DFT results

An O atom (bonded to 4 In at 2.08 to 2.60 Å) in amorphous InGaO_x (In/Ga = 3/1) (no defects, quench #3) was studied in HSE06 on r2SCAN geometries (remark: such values missed their lab check; a learned potential made the glass), where its quadrupole coupling C_Q of ¹⁷O equals 3.00 MHz.

An O atom (bonded to 2 In and 1 Ga; 2.74 Å from the defect) at an O vacancy holding one H (charge -1; as H on metal; the missing O was bonded to 1 In, 1 Ga and 2 Zn; nearest metals In at 1.4 Å, In at 2.1 Å, In at 2.1 Å, Zn at 3.0 Å and Ga at 3.4 Å) in a-InGaZnO (In:Ga:Zn = 4:2:3) was studied in r2SCAN (remark: such values missed their lab check; a learned potential made the glass; metals trap two of the electrons, and in HSE06 such forms are almost never as stable as charge +1), where its quadrupole coupling C_Q of ¹⁷O equals 4.86 MHz and its field-gradient asymmetry η equals 0.52.

Within LAK on r2SCAN geometries, an O atom (bonded to 2 Ga and 1 Zn; 3.46 Å from the defect) at interstitial H (charge -1; as a hydroxyl; nearest metals Ga at 2.4 Å, Ga at 2.5 Å, Zn at 2.5 Å, Ga at 2.7 Å and Ga at 2.9 Å) in amorphous Ga-Zn oxide (Ga:Zn = 1:1) (remark: such values missed their lab check; a learned potential made the glass; metals trap two of the electrons, and in HSE06 such forms are almost never as stable as charge +1; includes a lasting rearrangement of the glass) is found to have a quadrupole coupling C_Q of ¹⁷O of 3.83 MHz.

An O atom (bonded to 2 In and 1 Ga; 3.67 Å from the defect) at an O vacancy (charge 0; the missing O was bonded to 2 In and 1 Zn; nearest metals In at 1.8 Å, Zn at 2.2 Å, In at 2.5 Å, Ga at 3.3 Å and In at 3.6 Å) in low-density a-InGaZnO4 model with ρ = 4.75 g·cm⁻³ was studied in r2SCAN (remark: such values missed their lab check; a learned potential made the glass; includes a lasting rearrangement of the glass), where its quadrupole coupling C_Q of ¹⁷O equals 5.09 MHz and its field-gradient asymmetry η equals 0.51.

Within LAK on r2SCAN geometries, an O atom (bonded to 3 In; 2.63 Å from the defect) at an O vacancy (charge 0; the missing O was bonded to 3 In and 1 Ga; nearest metals Ga at 1.5 Å, In at 1.8 Å, In at 2.3 Å, In at 2.8 Å and In at 3.8 Å) in a-InGaZnO (In:Ga:Zn = 4:1:1) (remark: such values missed their lab check; a learned potential made the glass; the sign means little, as η is near 1) is found to have a quadrupole coupling C_Q of ¹⁷O of -4.61 MHz.

An O atom (bonded to 3 Zn; 2.98 Å from the defect) at an O vacancy (charge 0; the missing O was bonded to 4 Zn; nearest metals Zn at 1.5 Å, Zn at 1.9 Å, Zn at 2.2 Å, Zn at 2.3 Å and Zn at 3.3 Å) in amorphous InZnO_x (In/Zn = 1/3) was studied in LAK on r2SCAN geometries (remark: such values missed their lab check; a learned potential made the glass; includes a lasting rearrangement of the glass), where its quadrupole coupling C_Q of ¹⁷O equals -3.49 MHz.

Within HSE06 on r2SCAN geometries, an O atom (bonded to 1 In and 2 Ga; 3.09 Å from the defect) at an O vacancy (charge 0; the missing O was bonded to 2 Ga and 1 Zn; nearest metals Ga at 1.5 Å, Ga at 1.6 Å, Zn at 2.1 Å, Zn at 3.4 Å and Ga at 3.5 Å) in a-InGaZnO (In:Ga:Zn = 1:2:1) (remark: such values missed their lab check; a learned potential made the glass) is found to have a quadrupole coupling C_Q of ¹⁷O of 5.49 MHz.

Within LAK on r2SCAN geometries, an O atom (bonded to 4 In; 3.42 Å from the defect) at an O vacancy holding one H (charge +1; as H on metal; the missing O was bonded to 2 In, 1 Ga and 1 Zn; nearest metals Zn at 1.9 Å, In at 2.2 Å, Ga at 2.4 Å, In at 2.6 Å and Zn at 3.1 Å) in a-InGaZnO (In:Ga:Zn = 2:1:2) (remark: such values missed their lab check; a learned potential made the glass) is found to have a quadrupole coupling C_Q of ¹⁷O of -0.47 MHz.

Within r2SCAN, an O atom (bonded to 3 In and 1 Zn; to 2 In and 1 Zn without the defect; 3.62 Å from the defect) at interstitial H (charge -1; as a hydroxyl; nearest metals In at 2.6 Å, In at 2.6 Å, Zn at 2.7 Å, In at 2.7 Å and Zn at 2.7 Å) in amorphous InZnO_x (In/Zn = 1/1) (remark: such values missed their lab check; a learned potential made the glass; the structure isn't a minimum in HSE06; it may ionize in a larger cell; metals trap two of the electrons, and in HSE06 such forms are almost never as stable as charge +1; includes a lasting rearrangement of the glass; the sign means little, as η is near 1) is found to have a quadrupole coupling C_Q of ¹⁷O of 2.56 MHz and a field-gradient asymmetry η of 0.91.

Within r2SCAN, an O atom (bonded to 1 Ga and 2 Zn at 1.84 to 1.93 Å) (the lower in coupling of 2 such) in a-InGaZnO (In:Ga:Zn = 1:1:2) (no defects, quench #5) (remark: such values missed their lab check; a learned potential made the glass) is found to have a quadrupole coupling C_Q of ¹⁷O of 4.26 MHz and a field-gradient asymmetry η of 0.59.

Within r2SCAN, an O atom (bonded to 1 In and 2 Ga at 1.80 to 2.02 Å) in a-InGaZnO (In:Ga:Zn = 2:1:1) (no defects, quench #4) (remark: such values missed their lab check; a learned potential made the glass) is found to have a quadrupole coupling C_Q of ¹⁷O of 4.64 MHz and a field-gradient asymmetry η of 0.80.

An O atom (bonded to 2 In and 1 Ga at 1.89 to 2.10 Å) in amorphous InGaO_x (In/Ga = 1/2) (no defects, quench #2) was studied in r2SCAN (remark: such values missed their lab check; a learned potential made the glass), where its quadrupole coupling C_Q of ¹⁷O equals 5.03 MHz and its field-gradient asymmetry η equals 0.37.

An O atom (bonded to 1 Ga and 2 Zn; 3.41 Å from the defect) at interstitial H (charge -1; as H on metal; nearest metals Zn at 1.7 Å, Ga at 1.7 Å, Zn at 3.1 Å, Ga at 3.2 Å and Zn at 3.2 Å) in amorphous Ga-Zn oxide (Ga:Zn = 5:1) was studied in LAK on r2SCAN geometries (remark: such values missed their lab check; a learned potential made the glass; usually not the lowest form at this charge; includes a lasting rearrangement of the glass), where its quadrupole coupling C_Q of ¹⁷O equals 4.55 MHz.

Within LAK on r2SCAN geometries, an O atom (bonded to 1 In and 3 Zn at 1.95 to 2.22 Å) in amorphous InZnO_x (In/Zn = 1/5) (no defects, quench #2) (remark: such values missed their lab check; a learned potential made the glass) is found to have a quadrupole coupling C_Q of ¹⁷O of 2.03 MHz.

Within LAK on r2SCAN geometries, an O atom (bonded to 2 Ga and 1 Zn; 2.91 Å from the defect) at an O vacancy holding two H (charge +2; as one H on metal and a hydroxyl; the missing O was bonded to 3 Ga; nearest metals Ga at 1.8 Å, Ga at 2.4 Å, Ga at 2.8 Å, Ga at 2.9 Å and Ga at 3.1 Å) in a-InGaZnO (In:Ga:Zn = 1:4:1) (remark: such values missed their lab check; a learned potential made the glass; the sign means little, as η is near 1) is found to have a quadrupole coupling C_Q of ¹⁷O of 3.64 MHz.

An O atom (bonded to 2 In and 2 Zn at 1.91 to 2.36 Å) in amorphous In-Ga-Zn oxide (In:Ga:Zn = 2:1:3) (defect-free, quenched sample 1) was studied in LAK on r2SCAN geometries (remark: such values missed their lab check; a learned potential made the glass; the sign means little, as η is near 1), where its quadrupole coupling C_Q of ¹⁷O equals -1.90 MHz.